| compound | system | theory | remark | defect level (+2/0) above EV of a-InGaZnO4 [eV] |
|---|---|---|---|---|
| an O vacancy near the interface of amorphous SiO2 on amorphous InGaZnO4 | 5.6 Å into the amorphous SiO2 from interface 2 | TASK | one site in one model; the same calculation in HSE06 missed its lab check | 1.41 |